Simulation summary

crystal	case	functional	remark	initial-state In 1s binding-energy shift (relative to its element's mean in the defect-free film) [eV]	initial-state In 1s binding-energy shift (relative to the same atom without the defect) [eV]
a-InGaO (In:Ga = 3:1)	In atom (bonded to 6 O; 3.91 Å from the defect) at interstitial H (charge -1; as H on metal; nearest metals In at 1.8 Å, In at 1.9 Å, Ga at 2.8 Å, In at 3.1 Å and In at 3.4 Å)	r2SCAN	not checked against measurements; a learned potential made the glass; usually not the lowest form at this charge; without the cell's charged background, about 0.2 eV higher per unit of positive charge; with the core hole its sign may differ	-0.03	-0.05
amorphous In-Ga-Zn-O (In:Ga:Zn = 2:1:3)	In atom (bonded to 4 O; 3.51 Å from the defect) at interstitial H (charge -1; as a hydroxyl; nearest metals Zn at 2.4 Å, Ga at 2.5 Å, Ga at 2.5 Å, Ga at 2.6 Å and Zn at 3.3 Å)	r2SCAN	not checked against measurements; a learned potential made the glass; metals trap two of the electrons, and in HSE06 such forms are almost never as stable as charge +1; includes a lasting rearrangement of the glass; without the cell's charged background, about 0.2 eV higher per unit of positive charge; with the core hole its sign may differ	0.65	0.11
amorphous In-Ga-Zn-O (In:Ga:Zn = 3:1:1)	In atom (neighbours O at 2.12, 2.17, 2.17, 2.21 and 2.36 Å; H at 1.92 Å; nearest metal In at 3.14 Å; 1.92 Å from the defect) at an O vacancy holding one H (charge +1; as H on metal; the missing O was bonded to 3 In and 1 Zn; nearest metals In at 2.1 Å, In at 2.2 Å, Zn at 2.6 Å, In at 2.7 Å and Zn at 2.9 Å)	r2SCAN	not checked against measurements; a learned potential made the glass; without the cell's charged background, about 0.2 eV higher per unit of positive charge; with the core hole its sign may differ	0.20	0.30
amorphous In-Ga-Zn oxide (In:Ga:Zn = 3:2:1)	In atom (bonded to 5 O; 2.62 Å from the defect) at interstitial H (charge +1; as a hydroxyl; nearest metals Zn at 2.3 Å, In at 2.4 Å, In at 2.6 Å, In at 2.7 Å and In at 3.5 Å)	r2SCAN	not checked against measurements; a learned potential made the glass; without the cell's charged background, about 0.2 eV higher per unit of positive charge; with the core hole its sign may differ	0.31	0.12
amorphous In-Ga-Zn-O (In:Ga:Zn = 4:1:1)	In atom (with a share of the trapped electrons; neighbours O at 2.10, 2.18, 2.21 and 2.39 Å; nearest metal In at 2.92 Å; 1.88 Å from the defect) at an O vacancy (charge 0; the missing O was bonded to 4 In; nearest metals In at 1.9 Å, In at 2.2 Å, In at 2.3 Å, In at 2.7 Å and In at 3.9 Å)	r2SCAN	not checked against measurements; a learned potential made the glass; with the core hole its sign may differ	0.47	0.24
amorphous InGaZnO4	In atom (bonded to 5 O; 3.83 Å from the defect) at an O vacancy holding two H (charge 0; as one H on metal and a hydroxyl; the missing O was bonded to 3 In; nearest metals In at 2.0 Å, In at 2.2 Å, In at 2.3 Å, Zn at 3.0 Å and In at 3.2 Å)	r2SCAN	not checked against measurements; a learned potential made the glass; includes a lasting rearrangement of the glass; with the core hole its sign may differ	0.32	0.26
amorphous In-Ga-Zn-O (In:Ga:Zn = 2:3:1)	In atom (bonded to 7 O; to 6 O without the defect; 3.33 Å from the defect) at an O vacancy with one H 6.0 Å away (charge -1; as H on metal; the missing O was bonded to 1 In and 2 Ga; the metals nearest to the vacant site are In at 2.0 Å, Zn at 2.3 Å, Ga at 2.5 Å, Ga at 3.0 Å and In at 3.1 Å)	r2SCAN	not checked against measurements; a learned potential made the glass; it may ionize in a larger cell; metals trap two of the electrons, and in HSE06 such forms are almost never as stable as charge +1; without the cell's charged background, about 0.2 eV higher per unit of positive charge; with the core hole its sign may differ	0.06	-0.08
amorphous In-Ga oxide (In:Ga = 1:1)	In atom (bonded to 6 O; to 5 O without the defect; 2.86 Å from the defect) at interstitial H (charge -1; as a hydroxyl; nearest metals Ga at 2.3 Å, Ga at 2.5 Å, In at 2.6 Å, Ga at 2.6 Å and In at 2.9 Å)	r2SCAN	not checked against measurements; a learned potential made the glass; metals trap two of the electrons, and in HSE06 such forms are almost never as stable as charge +1; includes a lasting rearrangement of the glass; without the cell's charged background, about 0.2 eV higher per unit of positive charge; with the core hole its sign may differ	-0.15	-0.03